Computed values

## an O vacancy near the interface of Al2O3 on In-terminated InP(001), 3.3 Å into the amorphous Al2O3 from interface 2, the lower cation-terminated (001) face of InP against Al2O3, at a site bonded to 3 Al
HISS results
remark: one site in one model; a nearby site is lower; a lower state of another sort isn't counted; includes a wider rearrangement of the stack; a lower structure may be missing; the same calculation in HSE06 missed its lab check
U_eff = E(q+1) + E(q−1) − 2E(q) at q = +1: -1.17 eV

## Q³ α-cristobalite SiO2(101) surface (4.9 SiOH nm⁻²), those unreacted O-H bonds that were held in place (6 per cell) around the step O-MoCl3(OH)* + H2O → O-MoCl2(OH)2* + HCl (earlier: MoCl5 binds at O-H and loses Cl as HCl, then H2O replaces the grafted group's Cl with OH, releasing HCl), 1.6 nm² cell
finite-field PBEsol results
remark: not checked against measurements; the product may have lower forms; each bond is taken as a local mode
total IR intensity of their stretching modes after the reaction step (electric field normal to the surface): 264 km/mol

## HfSSe (Se-Hf-S from the top) on SnS2 halfway between AbC AbC and AbC BcA stacking, sites lettered from the bottom, anions in capitals, strained to a common lattice
rev-vdW-DF2 results
remark: not checked against measurements
Δφ (electrostatic potential in vacuum, above minus below): 32.6 mV

## C (space group Fd-3m, no. 227), Sn_C–V_C complex, charge -1, spin 1/2, about C2h symmetry, nucleus: Sn with 6 C at 2.08 to 2.09 Å, part of the defect, 2.09 Å from the atom with the most spin
PBEsol on HSE06 geometries results
remark: not a gapped ground state in this method; the isotropic part lacks core polarization
isotropic ¹¹⁹Sn hyperfine coupling constant A_iso: 512 MHz
axial component b of the tin-119 hyperfine tensor (A∥ = A_iso + 2b): -13.8 MHz

## intermediate formed during Zn–S scission of the ZnS model cluster Zn(OH)(H2O)2-SH by aqueous H3PO4, 3 further explicit waters, etchant at 1 mol/L, a path on which the metal first binds the new group; at this point: with the bond whole and a new group other than water on the metal
ωB97M-V/SMD//B3LYP-D4 results
Wiberg bond order between the central Zn and the leaving S: 0.37
intrinsic atomic orbital (IAO) charge on the Zn center: 1.48 e
q_IAO(leaving S): -0.77 e

## bare GaAs(110), C atom (bonded to H, 2 C and Pt) of intact adsorbed Pt(MeCp)Me3, coverage 0.74 per nm²
HSE06 ΔSCF on r2SCAN+rVV10 geometries results
remark: not checked against measurements; partly dissociated, with a bond stretched by over 18%
core-level C 1s binding-energy shift (relative to C bonded to H, 2 C and Pt in gaseous Pt(MeCp)Me3, 1.42, 1.43 and 2.33 Å from its heavy neighbours): -1.15 eV

## pseudomorphic Si0.5Ge0.5/Si(001), Ge atom (bonded to 2 Si at 2.40 to 2.41 Å and 2 Ge at 2.43 to 2.44 Å; 3.9 Å from the defect's centre; 4.9 Å into the Si0.5Ge0.5 from the interface) at a Si vacancy (charge -1; spin moment 1 μB; 2.1 Å into the Si0.5Ge0.5 from the interface) in a stack
r2SCAN ΔSCF on HSE06 geometries results
remark: atoms' shifts narrowly missed their lab check; one small model of the interface; the mean of any spin-split line
ΔBE (Ge 2p, same atom, with defect minus without): -0.32 eV

## monoclinic HfO2 (space group P21/c, no. 14), Nb_Hf–Sc_Hf complex, charge -1, spin 1/2, about C1 symmetry, nucleus: Hf with 7 O at 2.05 to 2.25 Å, 3.4 Å from the atom with the most spin
r2SCAN on HSE06 geometries results
remark: hardly checked against measurements for such a metal; the isotropic part lacks core polarization
isotropic component of the ¹⁷⁷Hf hyperfine tensor: 4.24 MHz
¹⁷⁷Hf anisotropic hyperfine parameter b (A∥ = a + 2b): 0.51 MHz

## SiH3CH3(ads) on TaSi2(10-12) with Si termination and a precoverage of 11.8 Si/nm², 1.53 nm² cell
rev-vdW-DF2 results
C–H bond length in the adsorbate: 1.10 Å
C–Si bond length in the adsorbate: 1.88 Å
longest Si-H bond length in the adsorbate: 1.50 Å

## theta-Al2O3, point defect Si_Al, on the Al site with 4 O neighbours at a mean 1.77 Å, net spin 0 μB at charge +1 and 1 μB at charge 0
r2SCAN meta-GGA results
remark: one charge is never the lowest (negative U); such energies were too low in their lab check
E_opt (vertical), electron photoionization to the conduction band from charge 0: 2.84 eV
vertical PL energy, valence band hole captured by the defect at q = 0: 2.73 eV

## MgO, N_O–N_O complex, charge +2, D2h symmetry, local vibrational mode: the highest of 2, mainly a stretch of N-N
r2SCAN meta-GGA results
remark: its lab check passed, but had no case like this
mode frequency (harmonic): 1319 cm-1
harmonic vibrational wavenumber after double ¹⁴N → ¹⁵N substitution of the defect's two N atoms: 1275 cm-1

## the reaction AlClI3* → AlClI2* + I* on Al/Cu-terminated θ-CuAl2(101)
rev-vdW-DF2 results
remark: this method puts whole depositions too far uphill
energy change of the surface reaction, each species adsorbed on its own: -0.83 eV